Simulation summary

Task: estimate the DFT-PBEsol result for Mg substituting for Al (site 4 of 5) in In3Al5N8 (Cm) (1 in 10) (remark: doubtful).
Answer: total spin moment per cell 0.333 Bohr magnetons and maximum spin magnetic moment on a single atom 0.076 Bohr magnetons

Q: What does DFT (r2SCAN) give for Zn substituting for Ga (6-fold site) in Ca2Ga2O5 (Ima2) (1 in 8) (remark: doubtful: the moment doesn't fit the electron count, so bands are partly filled on this k-mesh)?
A: The total spin moment per cell is 0.778 Bohr magnetons and the maximum spin magnetic moment on a single atom is 0.122 Bohr magnetons.

Q: What does DFT (r2SCAN) give for a substitutional phosphorus impurity at the selenium site (P_Se) (next to 3 Mg and 1 Zn) in ordered Mg0.25Cd0.5Zn0.25Se (P3m1, No. 156) (1 in every 16 substituted) (remark: doubtful: the moment doesn't fit the electron count, so bands are partly filled on this k-mesh)?
A: The total spin moment per cell is 0.794 Bohr magnetons and the maximum spin magnetic moment on a single atom is 0.285 Bohr magnetons.

Q: What does MVS give for a neutral lithium-on-niobium antisite (Li_Nb) in Li3NbO4 (Pmn21, No. 31) (supercell of 32 atoms)?
A: The total spin moment per cell is 4 Bohr magnetons and the maximum spin magnetic moment on a single atom is 0.852 Bohr magnetons.

Q: What does DFT (r2SCAN) give for a neutral lead vacancy (V_Pb) in PbCdBr2I2 (C2/m, No. 12) (supercell of 36 atoms) (remark: doubtful: the moment doesn't fit the electron count, so bands are partly filled on this k-mesh)?
A: The total spin moment per cell is 0.985 Bohr magnetons and the maximum spin magnetic moment on a single atom is 0.054 Bohr magnetons.

Task: estimate the mBJ result for a substitutional indium impurity at the hafnium site (In_Hf) (site 1 of 2) in ordered HfGe0.5Si0.5O4 (C2, No. 5) (1 in every 4 substituted).
Answer: total spin moment per cell 1 Bohr magnetons and maximum spin magnetic moment on a single atom 0.165 Bohr magnetons

Q: What does r²SCAN+D3(BJ) give for a substitutional niobium impurity at the hafnium site (Nb_Hf) in Y2HfO5 (C2/c, No. 15) (1 in every 4 substituted)?
A: The total spin moment per cell is 1 Bohr magnetons and the maximum spin magnetic moment on a single atom is 0.519 Bohr magnetons.

Q: What does DFT-PBEsol give for a substitutional chromium impurity at the germanium site (Cr_Ge) in CaB2GeO6 (R-3, No. 148) (1 in every 4 substituted)?
A: The total spin moment per cell is 2 Bohr magnetons and the maximum spin magnetic moment on a single atom is 1.742 Bohr magnetons.

Task: estimate the DFT (r2SCAN) result for a substitutional sulfur impurity at the bromine site (S_Br) (site 2 of 3) in ordered Cs0.25Rb0.25Li0.5Br (Amm2, No. 38) (1 in every 16 substituted).
Answer: total spin moment per cell 1 Bohr magnetons and maximum spin magnetic moment on a single atom 0.675 Bohr magnetons

Task: estimate the DFT-PBEsol result for Ru substituting for Nb in Nb2O5 (P-1) (1 in 8) (remark: doubtful: it relaxed to a cell whose proportions differ from the given one's by over 8%).
Answer: total spin moment per cell 1 Bohr magnetons and maximum spin magnetic moment on a single atom 0.413 Bohr magnetons

Q: What does PBEsol0 give for a neutral gallium vacancy (V_Ga) (site 6 of 7) in Ga7N2P3As2 (P1, No. 1) (supercell of 28 atoms) (remark: doubtful)?
A: The total spin moment per cell is 0.500 Bohr magnetons and the maximum spin magnetic moment on a single atom is 0.261 Bohr magnetons.

Q: What does DFT (r2SCAN) give for a substitutional gold impurity at the silicon site (Au_Si) in zircon-type HfSiO4 (1 in every 6 substituted)?
A: The total spin moment per cell is 1 Bohr magnetons and the maximum spin magnetic moment on a single atom is 0.291 Bohr magnetons.

Q: What does DFT-PBEsol give for a neutral Sr vacancy in Sr3Ga3Ge2TaO14 (P321) (46-atom cell) (remark: doubtful: the cell isn't fully relaxed)?
A: The total spin moment per cell is 2 Bohr magnetons and the maximum spin magnetic moment on a single atom is 0.318 Bohr magnetons.

Task: estimate the DFT (r2SCAN) result for a neutral indium vacancy (V_In) (next to 4 Sb) in ordered In0.5Al0.5As0.25Sb0.75 (Pm, No. 6) (supercell of 32 atoms).
Answer: total spin moment per cell 1 Bohr magnetons and maximum spin magnetic moment on a single atom 0.229 Bohr magnetons

Q: What does LDA+U give for Mg substituting for Sn in Ca2SnO4 (Pbam) (1 in 4)?
A: The total spin moment per cell is 2 Bohr magnetons and the maximum spin magnetic moment on a single atom is 0.321 Bohr magnetons.

Task: estimate the DFT-PBEsol result for a neutral Al-on-V antisite in AlVO4 (Pnc2) (24-atom cell).
Answer: total spin moment per cell 2 Bohr magnetons and maximum spin magnetic moment on a single atom 0.334 Bohr magnetons